Simulation summary

Calculations on the (010) facet of WGeSi (No. 42) (20.9 Å film) with DFT (LDA) yield a density of states within about 0.2 eV of the Fermi level of 0.464 states/eV per atom. With RPBE, we obtain for the (0001) facet of hexagonal Ti₃Sn (9.4 Å film) a density of states within about 0.2 eV of the Fermi level of 1.459 states/eV per atom. Calculations on HfWN2 (P-6m2) with DFT-PBE yield a density of states within about 0.2 eV of the Fermi level of 0.168 states/eV per atom and a mean Fermi velocity of 2.723 10⁵ m/s. With DFT-PBE, we obtain for the (001) facet of MnP-type NiSi (No. 62) (5.6 Å film) a density of states within about 0.2 eV of the Fermi level of 0.612 states/eV per atom. With DFT (r2SCAN), we obtain for the (101) facet of RuNiSi₄ (No. 123) (6.4 Å film) a density of states within about 0.2 eV of the Fermi level of 0.392 states/eV per atom. With vdW-DF2, we obtain for Ti2PBr (P-6m2) (remark: doubtful) a density of states within about 0.2 eV of the Fermi level of 0.338 states/eV per atom. With DFT (LDA), we obtain for the (110) facet of TaMo₂ (No. 69) (6.6 Å film) a density of states within about 0.2 eV of the Fermi level of 1.121 states/eV per atom. With DFT-PBE, we obtain for the (100) facet of TaMo (No. 65) (8.0 Å film) a density of states within about 0.2 eV of the Fermi level of 1.099 states/eV per atom. Calculations on orthorhombic PtSi (Pnma) with rev-vdW-DF2 yield a density of states within about 0.2 eV of the Fermi level of 0.222 states/eV per atom. Calculations on a thin film exposing the (0001) face of La (about 9 Å thick, with Y for the outermost La) with DFT (r2SCAN) yield a density of states within about 0.2 eV of the Fermi level of 2.443 states/eV per atom. Calculations on a sheet of 2H-TaS2 (P63/mmc) (4 layers) with PBE+D3(BJ) yield a density of states within about 0.2 eV of the Fermi level of 0.744 states/eV per atom. With r²SCAN+rVV10, we obtain for MoRuSi (No. 216) a density of states within about 0.2 eV of the Fermi level of 0.152 states/eV per atom and a mean Fermi velocity of 3.387 10⁵ m/s. Calculations on a nanosheet of VAsBr (No. 156) (2 layers) with DFT (LDA) yield a density of states within about 0.2 eV of the Fermi level of 1.008 states/eV per atom, a spin polarisation near the Fermi level of 2.33 % and a largest spin moment on one atom of 0.117 μB. With rev-vdW-DF2, we obtain for a thin film exposing the (112̄0) face of ZrB₂ (about 8 Å thick) a density of states within about 0.2 eV of the Fermi level of 0.461 states/eV per atom. Calculations on NiTeSe (No. 156) with DFT-PBEsol yield a density of states within about 0.2 eV of the Fermi level of 0.479 states/eV per atom and a mean Fermi velocity of 5.597 10⁵ m/s. With WC, we obtain for the (110) facet of Fe₅Co₄Ni (No. 123) (5.9 Å film) (remark: doubtful) a density of states within about 0.2 eV of the Fermi level of 0.774 states/eV per atom and a spin polarisation near the Fermi level of -49.19 %. Calculations on a thin film exposing the (001) face of NiGe (about 9 Å thick, with Si for the outermost Ge) with DFT-PBE yield a density of states within about 0.2 eV of the Fermi level of 0.456 states/eV per atom. With DFT-PBE, we obtain for Ni₃Cu₂Al₅ (No. 123) a density of states within about 0.2 eV of the Fermi level of 0.276 states/eV per atom, a shear modulus (Hill average) of 67.18 GPa, a Young's modulus (Hill average) of 174.3 GPa, an elastic constant C11 of 201.8 GPa, an elastic constant C12 of 112.1 GPa and an elastic constant C13 of 125.7 GPa. Calculations on InSb (No. 59) with optB86b-vdW yield a density of states within about 0.2 eV of the Fermi level of 0.618 states/eV per atom and a mean Fermi velocity of 8.079 10⁵ m/s. With DFT-PBE, we obtain for PdAu (No. 166) (remark: doubtful) a density of states within about 0.2 eV of the Fermi level of 0.624 states/eV per atom. With DFT-PBE, we obtain for Ta2CuAl (Pmmm) a density of states within about 0.2 eV of the Fermi level of 0.518 states/eV per atom, a mean Fermi velocity of 3.907 10⁵ m/s, a shear modulus (Hill average) of 68.30 GPa, a Young's modulus (Hill average) of 180.6 GPa, a Poisson's ratio (Hill average) of 0.322 and a longitudinal speed of sound in a polycrystal of 4.697 km/s. Calculations on HfMoP2 (Imm2) with DFT-PBE yield a density of states within about 0.2 eV of the Fermi level of 0.201 states/eV per atom and a mean Fermi velocity of 2.946 10⁵ m/s. With PW91, we obtain for the (001) surface of Pt3Au (C2/c) (9.1 Å film) a density of states within about 0.2 eV of the Fermi level of 1.270 states/eV per atom. Calculations on B2 CoFe with DFT-PBE yield a density of states within about 0.2 eV of the Fermi level of 0.695 states/eV per atom, a spin polarisation near the Fermi level of -58.28 % and a largest spin moment on one atom of 2.809 μB. In the lab, it shows an ordered moment of 2.9 μB (for Fe, ordered alloy, neutron diffraction and magnetometer).